Calculated properties

CaPdPtGe2 (I-4m2) was studied in MACE-MPA-0 (machine-learned potential) (remark: without LO-TO splitting), where its maximum zone-center phonon frequency (no LO-TO splitting) equals 192 cm⁻¹.
Nb2Ru5Al (Pmmm) was studied in GGA-PBEsol, where its mean atomic volume equals 14.4 A^3/atom.